ωB97M-V/C-PCM//B3LYP-D4 with no outer waters run on inner-sphere complexation of [Ni(H₂O)₆]²⁺ with Br⁻ in water to give [NiBr(H₂O)₅]⁺ and H₂O (remark: the same calculation in ωB97M-V/SMD missed its lab check) finished: base-10 logarithm of the binding constant K at 25 °C = 6.1
transition-state theory on r²SCAN+rVV10 run on bare TiN(100), reaction [C4H9S]* + MoO2Br2 → Br* + [C4H9S]MoO2Br at a full inhibitor layer of butanethiol (bound by BuSH → C4H9S* + ½ H2; 5.6 per nm²), 1.78 nm² cell, gas at 10 Pa (remark: not checked against measurements; from a constrained structure, not a true saddle; other bonds change too; the reference layer relaxed to a lower form; the top may be a constrained point on the way into the layer; with estimated vibrations) finished: log10 of the net rate per site in s⁻¹ at 250 °C, ignoring competing reactions = -16.3, log10 of the net rate per site in s⁻¹ at 400 °C, ignoring competing reactions = -12.8, log10 of the net rate per site in s⁻¹ at 550 °C, ignoring competing reactions = -10.5
DFT-HSE06 run on InP, F at the P position, net charge +2, off-centre F in the optimised geometry finished: length of each of the 2 shortest F–In contacts, counting neighbors of F and of its unrelaxed position = 2.26 Å, F···In contact distance for the 3rd to 4th closest of the In atoms adjacent to F or to its site before relaxation = 3.52 Å
scalar-relativistic LDA run on neutral P atom interacting with a neutral Pb atom in vacuum, collision treated classically, repulsive wall only, lowest state found, as a function of relative translational energy (remark: not checked against measurements) finished: diffusion cross section at 100 eV = 4.29 Å², diffusion cross section at 300 eV = 2.66 Å², diffusion cross section at 1000 eV = 1.44 Å², diffusion cross section at 3000 eV = 0.724 Å²
TASK run on an O vacancy near the interface of amorphous HfO2 on amorphous In3GaZn2O8, 3.4 Å into the amorphous HfO2 from interface 1, at a site bonded to 3 Hf (remark: one site in one model; one charge is only metastable; the defect moves or rebonds away from this site; not converged with the cell's size; a lower structure may be missing; the same calculation in HSE06 missed its lab check) finished: +2/+1 CTL referenced to the VBM of amorphous In₃GaZn₂O₈ = 3.15 eV, +2/0 CTL referenced to the VBM of amorphous In₃GaZn₂O₈ = 2.94 eV
HSE06 ΔSCF on r²SCAN+rVV10 geometries run on amorphous HfO₂ with a surface OH density of 6.7 nm⁻², Cl atom (bonded to Zr; accepting 2 H bonds from O) of intact adsorbed ZrCl4, adsorbed at a surface density of 0.84 × 10¹⁴ per cm² (remark: its lab check passed, but had no case like this; one small patch, and a learned potential made the glass; a bond of the surface opens) finished: Cl 2p3/2 BE (vs. E_vac of the adsorbate-free surface, one-point calibration to experiment) = 203.45 eV
DFT-PBEsol run on rock salt Al0.75Sc0.25N with Mg on 18.8% of the cation sites and compensating vacancies on 6.25% of the N sites, stress-free, one quasi-random Al27Sc12Mg9N45 cell (remark: not checked against measurements) finished: a-axis length = 4.236 Å
HSE06 on r²SCAN geometries run on amorphous indium gallium zinc oxide with an atomic ratio of In:Ga:Zn = 10:1:1, In atom (bonded to 5 O and 1 H; to 6 O without the defect; 2.04 Å from the defect) at an O vacancy holding two H (charge +2; as one H on metal and a hydroxyl; the missing O was bonded to 3 In; nearest metals In at 1.8 Å, In at 2.3 Å, In at 2.3 Å, In at 3.2 Å and In at 3.6 Å) (remark: such values missed their lab check, which had only other elements; a learned potential made the glass) finished: ¹¹⁵In NMR quadrupolar coupling parameter C_Q = -169 MHz
PBEsol ΔSCF on r²SCAN+rVV10 geometries run on rutile GeO₂(110) fluorinated to 5.6 bridging and 5.6 terminal F atoms nm⁻² (remark: its lab check passed, but had no case like this; a 3p hole stands in for the 3d one) finished: Ge 3d5/2 core-level binding energy of an interior atom about 6 Å below the surface (relative to vacuum, calibrated against one experimental peak) = 39.44 eV
CCSD(T)//ωB97X-D3(BJ) run on gas-phase dissociation GaMe2(OEt) → GaMe(OEt) + CH3 (remark: not checked against measurements) finished: D_0 = 3.24 eV
DFT-r2SCAN run on La5Ru3Al2 (I213), r2SCAN structure finished: Sharvin conductance per unit area through the (001) plane = 0.242 ×10¹⁵ S/m², Sharvin conductance per unit area through the (110) plane = 0.241 ×10¹⁵ S/m², Sharvin conductance per unit area through the (111) plane = 0.242 ×10¹⁵ S/m²
rev-vdW-DF2 on r²SCAN+rVV10 geometries run on single Ca adatom on a free-standing pristine 1T-TiS₂ monolayer (remark: not checked against measurements) finished: through-sheet diffusion barrier from where the atom lands = 4.26 eV